DFT results

| formula | symmetry | system | theory | result |
|---|---|---|---|---|
| Ga2AlZn3Y6 | Immm | [001] axis strained by +3.6%, remaining dimensions unchanged | vdW-DF-cx | electronic density of states near the Fermi level (within about 0.4 eV) 0.657 states/eV per atom |
| Ir2CoScB2 | Cccm | (010) plane strained biaxially by +1% | r²SCAN+SOC | cell volume per atom 12 Å3/atom |
| LaScPt2Zn | I-4m2 | +3% biaxial strain in the (001) plane | r2SCAN | ε_⊥ (normal to the (001) plane) -3.232 % |
| ordered Ca2Ta0.5Nb0.5N3 | C2 | - | HISS | bulk modulus B_0 132 GPa |
| SrErAu2Ga2 | P-3m1 | - | HSE06 | theoretical band gap E_g 0.0 eV |
| K2PdS2 | Cmc21 | - | r2SCAN | m_e* 0.80 m₀ |
| LuBaO6I | P312 | - | PBEsol+D3(BJ) | m_e* 0.60 m₀ |
| ScAlN2 | P3m1 | -1.6% biaxial strain in the (0001) plane | HSE06 | theoretical band gap E_g 4.2 eV |
| AuCaAs | P-62m | - | mBEEF | electronic density of states near the Fermi level (within about 0.2 eV) 0.113 states/eV per atom |
| Ba3BrCl5 | Amm2 | - | DD-RSH-CAM | theoretical E_g^dir 7.288 eV |
| Ag3ScMg4 | Im-3m | - | r2SCAN | ρ_calc 4.984 g/cm³; nearest-neighbor distance averaged over all atoms 2.932 Å; unit-cell parameter a 6.771 Å; average bond length from Sc to its 8 closest atoms 2.932 Å; average bond length from Ag to its 8 closest atoms 2.932 Å |
| NiPtCuW | I-4m2 | - | optB86b-vdW | electronic density of states near the Fermi level (within about 0.2 eV) 0.809 states/eV per atom; average v_F 2.681 10⁵ m/s |